DFT results

Task: estimate the r²SCAN+rVV10 with HSE06 band edges result for P63/mmc C(0001) on I41/amd HfSiO4(100) (remark: this method failed a lab check: a barrier's change between two metals on one substrate).
Answer: φBn 2.58 eV and φBp 4.71 eV

Q: What does r²SCAN with HSE06 band edges give for Ag on top of GaP (100) (remark: this method failed a lab check: a barrier's change between two contacts on one III–V crystal; this method failed a lab check: a barrier's change between two nitrides or other such compounds on Si or Ge)?
A: The φBn is 1.43 eV and the φBp is 0.81 eV.
As measured, Ag on GaP has a Schottky barrier for electrons of 1.2 eV (300 K, n-type, chemically etched surface, photoresponse).